Simulation summary

Compound; Case; Theory; Remark; Relaxation volume (charge +1, Fermi level at the valence band top) [Å³]; Relaxation volume (charge +1, Fermi level at the conduction band bottom) [Å³]
4H-silicon carbide; Vac_{Si}–Bi_{Si} complex, in the lowest-energy configuration along its migration path; HSE06 hybrid DFT; "a rival form or path lies close; not checked against measurements"; 1.3; 1.7